Calculations on the Ga3N2P (11-20) surface (P3m1) (10.2 Å film) with r²SCAN yield an ionization potential (IP) of 4.82 eV.

Calculations on the CrRh3 (100) surface (I4/mmm) (5.6 Å film) with r²SCAN (remark: doubtful) yield a magnetic moment per atom of 0.50 μ_B/atom.

Calculations on Mo(Cu) in anti-ReO3 cuprous nitride (1 in 24) with PBEsol+SOC (remark: doubtful: the moment doesn't fit the electron count, so bands are partly filled on this k-mesh) yield a total magnetization of the cell of 1.196 Bohr magnetons, a max. atomic spin moment m_s of 0.887 Bohr magnetons and a maximum absolute local orbital moment of 0.150 Bohr magnetons.

Calculations on neutral V(Zn) (3-fold site) in Ba3Zn4Si4 (Immm) (33-atom cell, from the pure elements) with HSE (remark: doubtful: it includes the strain energy of another functional's geometry) yield a defect formation enthalpy ΔH_f of 1.46 eV.

Calculations on RuCo2NiAl4 (P4/mmm) with DFT-LDA yield a calculated band gap of 0.00 eV.

With r²SCAN, we obtain for the (11-20) surface of ZnSnSbBi (R3m) (9.1 Å film) a mean NN distance of 2.737 Å, a z_max − z_min of the slab's atomic positions of 7.725 Å and a minimum interatomic distance of 2.670 Å.

Calculations on stannic oxide (P6_222) with HSE yield a ρ of 3.658 g/cc, a mean NN distance of 1.919 Å, a lattice constant a of 6.000 Å, a c lattice constant of 6.583 Å and a mean Sn–neighbor distance (4 nearest neighbors) of 1.919 Å. Measurements on SnO2 (cassiterite, P42/mnm) find a density of 6.95 g/cm³ (single crystal).

Calculations on Ge(N) in PNF2 (Cmc2_1) (1 in 8) with rVV10 yield a total magnetization of the cell of 1 Bohr magnetons and a max. atomic spin moment m_s of 0.292 Bohr magnetons.

With HSEsol, we obtain for neutral V(Se) (site 7 of 8) in TiSn2PtSe8 (P1) (24-atom cell) a density of states N(E) averaged over approximately E_F ± 0.4 eV of 0.208 states/eV per atom.

With PET-MAD-S 1.6 (machine-learned potential), we obtain for In substituting for Sc in Sc4ZrN4 (I4/m) (1 in 16) a substitutional energy of 4.10 eV.

With GGA-PBEsol, we obtain for As(Se) in Cu3NbS3Se (R3m) (1 in 4) a calculated largest gap near E_F of 1.360 eV and a calculated E_LUMO − E_HOMO of 0.000 eV.

Calculations on the NiAgCu4Al2 (11-20) surface (R3m) (6.2 Å film) with r²SCAN yield a mean NN distance of 2.472 Å, a z_max − z_min of the slab's atomic positions of 4.647 Å and a minimum interatomic distance of 2.418 Å.